Calculated properties

Formula  Case  Theory  μ [D]
gaseous SO(OH)2  name: sulfurous acid  ωB97M-V without VV10//ωB97X-D3(BJ)  1.64